CPbSi4 (P3m1, trigonal); HSE (remark: doubtful: it includes the strain energy of another functional's geometry); formation energy per atom: 0.32 eV atom⁻¹
Co5Ni3Pt2 (P3m1, trigonal); PET-OMat-S (machine-learned potential); formation energy per atom: 0.03 eV atom⁻¹